[r2SCAN meta-GGA] Hf2CuZn (Fm-3m): shortest Hf–Cu bond length = 2.82 Å, shortest Hf–Zn bond length = 2.82 Å